[r2SCAN+rVV10] C12H12FNO3 in P-1: hole mass (at 7° from [111]) = 1.1 m_e, hole mass (at 23° from b) = 14 m_e